r²SCAN+rVV10 gives Cs4SrSn3Br12 (#229) a V/N of 39 Å^3/atom.